Calculated properties

1. orthorhombic Ti₃O₃N₂ (space group Cmc2₁, no. 36), temp. 600 K: DFT-r2SCAN 50% thermal conductivity accumulation frequency at 100 nm grain size 98 cm-1, 90% thermal conductivity accumulation frequency at 100 nm grain size 352 cm-1
2. orthorhombic CaPtO₃ (space group Cmcm, no. 63), temp. 600 K: DFT-r2SCAN lattice thermal conductivity along the a axis 21 W/m-K, κ_lat (b axis) 5.5 W/m-K, c-axis lattice thermal conductivity 10 W/m-K
3. vysotskite (PdS) (space group P4₂/m, no. 84), holes: r2SCAN with spin–orbit coupling (remark: The undoped crystal's own electrons and holes change the coefficient by 10 μV/K or more up to 10¹⁹ per cm³ at 300 K, up to 10²⁰ at 600 K and up to 10²¹ at 900 K, and the second set's often at heavier doping and lower temperature too. Those values, of which some even have their sign reversed, hang on the gap, and on giving electrons and holes the same relaxation time. r2SCAN usually makes a gap too narrow. HSE06 gives these bands a gap of 0.87 eV) Seebeck coefficient at 600 K and a carrier concentration of 1e+18 cm⁻³ -102 μV/K, Seebeck coefficient at 600 K and a carrier concentration of 1e+19 cm⁻³ -74 μV/K, Seebeck coefficient at 600 K and a carrier concentration of 1e+20 cm⁻³ 206 μV/K, Seebeck coefficient at 600 K and a carrier concentration of 1e+21 cm⁻³ 190 μV/K
4. 6H-perovskite Ba₃NdRu₂O₉ (space group P6₃/mmc, no. 194): r2SCAN and PBEsol+U (remark: has imaginary modes) optical permittivity ε_opt 7.16, real part of the refractive index 2.68, birefringence 0.705, below-bandgap Fresnel reflectance 0.208, electronic polarisability 36.7 Å³ per formula unit, ωLO,max 715 cm-1
5. tetragonal AgGaSiSe₄ (space group I4̄, no. 82): r2SCAN+rVV10 Ag-projected mean phonon frequency 79 cm-1, Ga-projected mean phonon frequency 171 cm-1, Si-projected mean phonon frequency 363 cm-1, Se-projected mean phonon frequency 153 cm-1
6. c-BN, holes: PBEsol on HSE06 bands with spin–orbit coupling (remark: The power factor isn't converged with the carriers' mesh of wavevectors) all-valley density-of-states mass m_DOS at 300 K 1.8 m0, effective DOS at 300 K 6.0 ×10¹⁹ per cm³, model-predicted Seebeck coefficient α at a doping level of 1e18 cm⁻³ and T = 300 K 560 μV/K, modeled maximum power factor at 300 K 200 μW/(cm K²), optical permittivity ε_opt 4.20, static dielectric constant ε0 6.5
7. monoclinic V₂O₃(SeO₄)₂ (space group C2/c, no. 15), holes: r2SCAN with spin–orbit coupling Seebeck coefficient at 900 K and a carrier concentration of 1e+18 cm⁻³ 819 μV/K, Seebeck coefficient at 900 K and a carrier concentration of 1e+19 cm⁻³ 621 μV/K, Seebeck coefficient at 900 K and a carrier concentration of 1e+20 cm⁻³ 423 μV/K, Seebeck coefficient at 900 K and a carrier concentration of 1e+21 cm⁻³ 226 μV/K
8. orthorhombic BaAg₂ZrS₄ (space group I222, no. 23): DFT-r2SCAN (remark: signs depend on the cell's orientation) nonlinear optical coefficient d14 -22.8 pm/V